Li3Ni4Ga2 intermetallic (space group P-3m1) by r2SCAN meta-GGA => density 6.39 g/cm³, energy above competing phases 27 meV/atom, cohesive energy 3.47 eV/atom, states at Fermi level 0.34 per eV per atom
AuAlS2 (space group P63/mmc) by r2SCAN+rVV10 => density 6.25 g/cm³, energy above competing phases -38 meV/atom, cohesive energy 4.28 eV/atom
monoclinic arsenic triselenide by r2SCAN+D4 => density 4.83 g/cm³, energy above competing phases -32 meV/atom [experiment: density 4.85 g/cm³ (monoclinic, single crystal, 293 K)]
Zr4O5N2 (space group Cm) by r2SCAN+rVV10 => density 5.90 g/cm³, energy above competing phases 262 meV/atom, cohesive energy 7.28 eV/atom
Al8 N3 O1 Ta12 (space group R32), non-spin-polarized by r2SCAN meta-GGA => density 11.80 g/cm³, cohesive energy 6.64 eV/atom, states at Fermi level 0.347 per eV per atom
Mg7CrTa16O48 (space group Fmmm) by GGA-PBEsol => density 7.88 g/cm³, energy above competing phases 11 meV/atom, states at Fermi level 0.13 per eV per atom
ErCu6Al6 intermetallic (space group Immm) by r2SCAN meta-GGA => density 6.41 g/cm³, energy above competing phases -27 meV/atom, states at Fermi level 0.23 per eV per atom
strontium indium aluminum selenide SrInAlSe4 (space group P4/nbm) by r2SCAN+rVV10 => density 4.57 g/cm³, energy above competing phases 5 meV/atom, cohesive energy 4.07 eV/atom
GST-415 (space group Immm) by r2SCAN+rVV10 => density 6.46 g/cm³, energy above competing phases 96 meV/atom, cohesive energy 3.14 eV/atom, states at Fermi level 0.41 per eV per atom
MoCo intermetallic (space group R-3m) by r2SCAN meta-GGA => density 9.90 g/cm³, energy above competing phases 97 meV/atom, cohesive energy 5.08 eV/atom, states at Fermi level 0.89 per eV per atom
B2 O5 Pb2 (space group P1) by r2SCAN meta-GGA => density 7.04 g/cm³, energy above competing phases -9 meV/atom, cohesive energy 5.64 eV/atom
Ir2ZnSi (space group Fm-3m) by r2SCAN meta-GGA => density 15.15 g/cm³, energy above competing phases 103 meV/atom, cohesive energy 5.53 eV/atom, states at Fermi level 0.31 per eV per atom
K4Ge2Si3O12 (space group R-3c) by r2SCAN meta-GGA => density 3.78 g/cm³, energy above competing phases 135 meV/atom, cohesive energy 5.14 eV/atom
strontium magnesium arsenide Sr2Mg2As3 (space group C2/m) by r2SCAN meta-GGA => density 4.09 g/cm³, energy above competing phases 29 meV/atom, cohesive energy 3.40 eV/atom
tungsten silicide W2Si (space group Fddd) by r2SCAN meta-GGA => density 15.23 g/cm³, energy above competing phases 1 meV/atom, cohesive energy 7.03 eV/atom, states at Fermi level 0.39 per eV per atom
Ge1 Pb31 Se32 (space group R3m) by r2SCAN+rVV10 => density 8.09 g/cm³, energy above competing phases 6 meV/atom, cohesive energy 3.55 eV/atom